DFT results

[rev-vdW-DF2] reaction SiH2Cl2* → SiHCl2* + H* on Si-terminated MnP-type RhSi(011) (axes b < a < c) precovered with 4.4 CH2CHCH2 per nm², 1.58 nm² of surface per periodic cell (remark: this method missed its lab check on clean surfaces' barriers; the layer rearranges into a higher form than its reference, and a lower one may exist; DFT didn't follow the whole path): barrier height from the adsorbed reactant to the transition state = 1.19 eV, reverse reaction barrier with respect to separately adsorbed products = 1.63 eV, apparent activation barrier, referenced to the gas-phase reactant = 0.82 eV, difference in gas-referenced transition-state energy between the covered and clean surfaces (covered − clean) = 1.30 eV
[r²SCAN on HSE06 geometries] GaN (gallium(III) nitride), Mn_Ga–Sc_Ga center, charge +2, spin 1, about Cs symmetry, nucleus: Ga with 4 N at 1.92 to 2.08 Å, 3.19 Å from the atom with the most spin: ⁶⁹Ga nuclear quadrupole coupling eQV_zz/h = 34.5 MHz, integrated spin magnetization in the atom's Voronoi volume = 0.009 electrons
[harmonic transition-state theory on optB88-vdW//rev-vdW-DF2] the reaction HCOOH* → HCO* + OH* on Ru(10-15) precovered with 2.4 Me-amd per nm², 1.69 nm² cell, Me-amd: N,N'-dimethylacetamidinate (remark: the same calculation in rev-vdW-DF2 missed its lab check on clean surfaces' barriers; an adsorbed state may be short-lived): log₁₀(k_−1/s⁻¹), reverse step, per site with θ = 1 for each reacting adsorbate, T = 300 °C = 2.5
[r²SCAN+rVV10//rev-vdW-DF2] HCOOH* → COOH* + H* on Ir(111) already carrying 2.9 × 10¹⁴ CH2CHCH2/cm², 1.03 nm² of surface per periodic cell (remark: not checked against measurements): Δ_rE for separately adsorbed species = -1.01 eV
[ωB97M-V//ωB97X-D3(BJ)] gas-phase dissociative ionization Ni(OH)(hfac) + e⁻ → Ni(OH) + hfac⁺ (rearranged) + 2 e⁻, hfac: hexafluoroacetylacetonato (remark: not checked against measurements): 0 K thermochemical threshold energy = 14.31 eV
[harmonic transition-state theory on rev-vdW-DF2] CoH(PF3)4* → Co(PF3)4* + H* on Co(0001) (remark: this method missed its lab check on barriers; it probably has a faster way to split): log10(k_1/s⁻¹), forward step, T = 200 °C = 10.6, log10(k_1/s⁻¹), forward step, T = 300 °C = 11.0, log10(k_1/s⁻¹), forward step, T = 400 °C = 11.3, log₁₀(k_−1/s⁻¹), reverse step, per site with θ = 1 for each reacting adsorbate, T = 300 °C = 5.7, log10 of the reactive sticking probability at 300 °C = -2.1
[HSE06 on r²SCAN+rVV10 geometries] a free-standing (001) film of 6 cation layers cut from tetragonal (P42/nmc) HfO2, indexed on a 3.6 × 3.6 × 5.2 Å cell, with 2 × (O replaced by NH) on each face per 25 Å² cell (remark: not checked against measurements; the bare film is only metastable; it may have no barrier to the lower form; sensitive to the arrangement of H; only metastable): Δ(E_vac − E_VBM) relative to the bare film (bulk VBM, mean of the two faces) = -1.89 eV
[r²SCAN+rVV10] a single Ag adatom on W(100) (remark: this method missed its lab check on barriers; the slab's magnetism may be an artefact): lowest-barrier direction's hop activation energy = 0.453 eV, activation energy for adatom hopping in the second easiest direction = 0.477 eV
[r2SCAN meta-GGA] amorphous InGaZnO_x (In/Ga/Zn molar ratio 4/2/3), Zn atom (bonded to 4 O; 3.59 Å from the defect) at an O vacancy (charge +2; the missing O was bonded to 4 In; nearest metals In at 2.3 Å, In at 2.5 Å, In at 2.6 Å, Zn at 3.2 Å and In at 3.4 Å) (remark: not checked against measurements; a learned potential made the glass; without the cell's charged background, about 0.2 eV higher per unit of positive charge; with the core hole its sign may differ): initial-state Zn 1s core-level binding energy shift relative to the Zn average in the defect-free film = -0.05 eV, Zn 1s binding energy shift in the initial-state approximation, relative to the same atom without the defect = -0.02 eV
[DFT (PBEsol)] zinc-blende Ge0.5Si0.5 in F-43m, Pt_i, ordered host, defect in charge state 0 (remark: from a small supercell, whose images affect the defect strongly; rough, as an atom is too loosely held to be harmonic): Pt–Si stretching force constant for the 3 nearest Si neighbors = 5.7 eV/Å², Pt–Ge stretching force constant for the 3 nearest Ge neighbors = 5.2 eV/Å²
[HSE06 ΔSCF on r²SCAN+rVV10 geometries] bare (111) face of Cu2O, surface Cu atom (bonded to O, and to Zn of the adsorbate; 1.2 Å below the adsorbate-free surface's top heavy atom) beside reacted ZnEt2 (split into C2H5Zn (on Cu and O) and C2H5O (with O from the slab, with no bond to the surface)), adsorbate coverage of 0.81 per nm² (remark: its lab check passed, but had no case like this; another termination may be more stable; the surface is metastable, as it has a lower form; includes a rearrangement of the slab; its calibration, in a metal, may not carry over; other products may be lower; less sure for a transition metal in a compound): E_B(Cu 2p3/2) (adsorbate-free surface E_vac = 0, calibrated to one experimental line) = 938.04 eV
[r²SCAN+rVV10] MeOH adsorbed on bare α-Al2O3(1-102), adsorbed without dissociation, 0.82/nm²: deformation energy of the substrate = 0.40 eV, energy cost of distorting the adsorbate from its free geometry to its adsorbed geometry = 0.13 eV, interaction energy (E_int) of the distorted fragments, adsorbate and surface = -2.33 eV, nonlocal dispersion contribution to the adsorption energy = -0.21 eV, ZPE change on adsorption = 0.07 eV, maximum adsorbate vibrational wavenumber (harmonic approximation) = 3137 cm-1
[r²SCAN+rVV10] Rh(100) surface carrying 20.9 adsorbed chlorine atoms per nm², with no termination before adsorption, simulation cell with a 1.15 nm² cross-section parallel to the surface (remark: a rebuilt layer, which a real surface needn't reach; its electronic state is in doubt; r2SCAN+rVV10's magnetism here may be an artefact): back bonds broken per computational cell = 44
[ωB97M-V/SMD//B3LYP-D4] Si-H bond oxidation by HO2⁻ in water (Si cluster model SiH(SiH3)2-H), 1 M etchant, +2 explicit H2O, multi-step oxidation (remark: this method missed its lab check; the change with temperature is unreliable; probably too high, as this functional overestimates saddles with a long O-O bond): effective activation Gibbs energy at 80 °C (maximum rise above the lowest preceding minimum, reactants included) = 97.2 kJ mol⁻¹, log10 of the pseudo-first-order Eyring rate constant per bond in s⁻¹ at 80 °C and 1 mol/L etchant = -1.5
[optB88-vdW//rev-vdW-DF2] the reaction cyclo[CCHCHCHCHCH]* → cyclo[CCCHCHCHCH]* + H* on Si-terminated Mo5Si3(110) (remark: the same calculation in rev-vdW-DF2 missed its lab check): barrier height from the adsorbed reactant to the transition state = 0.88 eV
[DD-RSH-CAM] ferroelectric LN, Re_Li (remark: a charge may not be stable): photoluminescence linewidth at 300 K for recombination of a conduction-band electron with the defect in charge state +4 = 0.77 eV
[HSE06 hybrid DFT] beta-Ga2O3 in C2/m, In on Ga's site next to interstitial O, in its lowest form at each charge (remark: the pair may not be bound; not checked against measurements): lowest principal elastic dipole moment at charge 0 (positive sign: defect expands the lattice) = 14.0 eV, intermediate eigenvalue of the elastic dipole tensor in charge state 0 (positive for lattice expansion) = 19.5 eV, largest principal value of the elastic dipole tensor in charge state 0 (positive for lattice expansion) = 21.2 eV
[r²SCAN+rVV10] a bilayer of HfSSe (S-Hf-Se from the bottom) on HfSe2 with its upper layer shifted 5/6 of the cell's long diagonal from AbC CbA stacking, sites lettered from the bottom, anions in capitals, strained to a common lattice, AbC AcB is at 1/3 (remark: not checked against measurements): total energy relative to the AbC AcB stacking = 38.50 meV per unit cell, spacing of the atomic planes bounding the van der Waals gap = 3.441 Å, ΔV (top vacuum − bottom vacuum) = -73.6 mV
[ωB97M-V/SMD//B3LYP-D4] Si(GeH3)3-GeH3 + H2O + NH3 in water, first intermediate of Si-Ge bond hydrolysis (cluster model of SiGe), 3 further explicit waters, etchant at 1 mol/L, associative path; at this point: adduct: Wiberg bond order (WBO) of the silicon–germanium bond to the leaving group = 0.95, IAO charge on the central Si atom = 0.40 e, IAO partial charge of the leaving germanium atom = 0.20 e, Wiberg bond index of the newly formed Si–O bond = 0.41
[rev-vdW-DF2] pristine (111) facet of Au, ordered monolayer of the amine C12H27N (R-NH2 → RNH2*, R = dodecyl), molecular coverage 4.58 nm⁻², 1 per periodic cell (remark: this kind of calculation missed its lab check; without the herringbone reconstruction): monolayer thickness d between the uppermost atoms of the uncoated substrate and of the molecules, neglecting H = 14.7 Å
[optB88-vdW//rev-vdW-DF2] COOH adsorbed on Mo(110) precovered with 2.3 acac per nm², 1.75 nm² cell, acac: acetylacetonate (remark: the same calculation in rev-vdW-DF2 missed its lab check on clean surfaces; the layer has a lower arrangement that the search missed; the clean surface's cell may differ in width): adsorption energy difference from the bare surface (positive if weaker) = 0.42 eV
[DD-RSH-CAM] ordered Mg0.5Zn0.5O in Pmc21, Fe_Mg, ordered alloy (remark: this method missed its lab check): highest thermodynamically stable charge state = 1 e, lowest stable charge state q = 0.00 e
[r²SCAN on r²SCAN+rVV10 geometries] amorphous Zr2Al2O7, reaction Zr-O + NH3 → Zr-NH2 + H-O of one molecule with one Zr-O bond, mean over 3 typical bonds (remark: the same calculation in r2SCAN+rVV10 missed its lab check on reaction energies; a learned potential made the glass; the search is unsure in glasses with a metal; at some sites the attacked bond doesn't fully break; at some sites it includes a lasting rearrangement of the glass): energy of reaction from the separated gas molecule and glass, negative when energetically favored = 2.70 eV
[r²SCAN+rVV10] fluorinated (110) surface of rutile SnO2 bearing 9.3 F atoms per nm², top Sn atom (originally bonded to 5 O and 1 F) carrying 1 NH3, simulation cell with a 1.29 nm² cross-section parallel to the surface (remark: a state may be metastable; sensitive to the slab's thickness): net Bader charge on the Sn atom = 2.57 e, Σq_Bader over the ligands = 0.23 e, outward displacement Δz of the tin atom = -0.09 Å, shortest Sn–surface bond length = 2.05 Å, residual coordination number of the Sn atom to the surface = 5